Simulation summary

Crystal & Space group & System & Functional & Remark & Result \\
\hline
Ta7Mo & Im-3m & neutral Mo-on-Ta antisite (next to 8 Ta), 32-atom cell & r²SCAN & - & mean outward shift of the defect site's first shell of neighbours -0.047 Å; largest shift of a host atom 0.051 Å \\
Fr2TlTaO4 & #44 & neutral Tl-on-Ta antisite defect, supercell size: 32 atoms & r²SCAN & - & mean outward shift of the defect site's first shell of neighbours 0.307 Å; largest shift of a host atom 0.427 Å \\
Y3CuAl3 & P-1 & neutral Cu-on-Al antisite (next to 3 Cu), 28-atom cell & r²SCAN & - & mean outward shift of the defect site's first shell of neighbours 0.026 Å; largest shift of a host atom 0.168 Å \\
Ti3Ir2NiInAl2 & Amm2 & neutral Al vacancy, 27-atom cell & r²SCAN & - & mean outward shift of the defect site's first shell of neighbours -0.062 Å; largest shift of a host atom 0.218 Å \\
ordered Mg0.5Cd0.25Zn0.25O & #115 & neutral Zn vacancy, supercell size: 32 atoms & HSE06 & - & mean outward shift of the defect site's first shell of neighbours 0.353 Å; largest shift of a host atom 0.356 Å \\
Ca3Au4Zn7 & #2 & neutral Zn-on-Au antisite defect (5-fold site), supercell size: 28 atoms & r²SCAN & - & mean outward shift of the defect site's first shell of neighbours -0.043 Å; largest shift of a host atom 0.072 Å \\
BaAgAl3 & #107 & neutral Ba vacancy, supercell size: 25 atoms & r²SCAN & - & mean outward shift of the defect site's first shell of neighbours -0.031 Å; largest shift of a host atom 0.082 Å \\
ordered Mg0.5Cd0.25Zn0.25Te & #160 & neutral Mg-on-Cd antisite defect, supercell size: 32 atoms & HSE06 & - & mean outward shift of the defect site's first shell of neighbours -0.036 Å; largest shift of a host atom 0.038 Å \\
ordered Sn0.375Ge0.5625Si0.0625 & #8 & neutral Sn vacancy (site 1 of 6), supercell size: 32 atoms & r²SCAN & doubtful: a label or description may not fit the structure that was computed & mean outward shift of the defect site's first shell of neighbours -0.653 Å \\
Ti3Si2 & #127 & neutral Ti vacancy (6-fold site), supercell size: 30 atoms & r²SCAN & - & mean outward shift of the defect site's first shell of neighbours -0.079 Å; largest shift of a host atom 0.139 Å \\
Ag2CdSnSe4 & #6 & neutral Cd-on-Sn antisite defect, supercell size: 32 atoms & r²SCAN & - & mean outward shift of the defect site's first shell of neighbours 0.096 Å; largest shift of a host atom 0.157 Å \\
LaYRh4Si4 & #123 & neutral Rh-on-La antisite defect, supercell size: 40 atoms & r²SCAN & - & mean outward shift of the defect site's first shell of neighbours -0.024 Å; largest shift of a host atom 0.094 Å \\
CeAgAs2 & #129 & neutral Ag-on-Ce antisite defect, supercell size: 32 atoms & PBEsol & - & mean outward shift of the defect site's first shell of neighbours 0.008 Å; largest shift of a host atom 0.063 Å \\
RbKPtTe2 & Imm2 & neutral Rb vacancy, 40-atom cell & r²SCAN & - & mean outward shift of the defect site's first shell of neighbours -0.042 Å; largest shift of a host atom 0.349 Å \\
WIr7 & #225 & neutral Ir vacancy (next to 10 Ir and 2 W), supercell size: 32 atoms & r²SCAN & - & mean outward shift of the defect site's first shell of neighbours -0.028 Å; largest shift of a host atom 0.079 Å \\
ordered Zr2Ga0.5Al0.5 & #124 & neutral Ga vacancy, supercell size: 24 atoms & r²SCAN & - & mean outward shift of the defect site's first shell of neighbours 0.003 Å; largest shift of a host atom 0.055 Å \\